Calculated properties

vdW-DF3-opt2 predicts that Ti₂Ga in P6₃/mmc, no. 194 has a spin moment of titanium of 0.00 μ_B.
When YTiO3 (Pnma) is measured, the ordered moment is 0.77 μB (powder, for Ti, low temperature, neutron diffraction). r2SCANh predicts that perovskite YTiO₃ in Pnma, no. 62 has a spin moment of titanium of 0.67 μ_B.
GGA-PBE predicts that C14 TiCr₂ has a spin moment of titanium of 0.00 μ_B and a spin moment of chromium of 0.00 μ_B.
vdW-DF2 gives TiAu₂ in I4/mmm, no. 139 a spin moment of titanium of 0.66 μ_B.
revPBE+D3 predicts that TiRh in P4/mmm, no. 123 has a spin moment of titanium of 0.00 μ_B.
GGA-PBEsol gives TiOCl in Pmmn, no. 59 a spin moment of titanium of 0.00 μ_B.
vdW-DF3-opt2 gives A15 Ti₃Au a spin moment of titanium of 0.00 μ_B.